Within PBEsol+DMFT, trigonal HfNbPtS6 (P3m1) ((0001) biaxial strain, ε = -3%) is found to have a largest long-lived d-shell local moment in the paramagnetic state of 0.174 μ_B, a largest instantaneous d-electron local moment of 1.677 μ_B and a quasiparticle mass enhancement 1/Z of 1.125.